* clean In0.5Ga0.5As(110) surface, Si atom (bonded to 2 N and 2 C) of intact adsorbed SiMe2(NMe2)2, surface coverage 0.69 nm⁻²: r²SCAN on r²SCAN+rVV10 geometries (remark: the alloy is an ordered stand-in) ground-state q_Bader(Si) 2.92 e, Bader charge on Si in the core-hole state, including the charge of the hole 2.35 e, increase in the adsorbate's Bader electron population with the core hole (an overestimate of the charge transfer) 0.14
* clean (0001) surface of β-Si3N4, surface Si atom (bonded to 3 N, and to O of the adsorbate; 0.3 Å below the adsorbate-free surface's top heavy atom) beside the adsorbed product of the step AlMe2(OiPr) → AlMe(OiPr)* + Me*, surface coverage 0.67 nm⁻²: r²SCAN on r²SCAN+rVV10 geometries (remark: the surface is metastable, as it has a lower form; the product may have lower forms) ground-state q_Bader(Si) 3.07 e, Bader charge on Si in the core-hole state, including the charge of the hole 3.04 e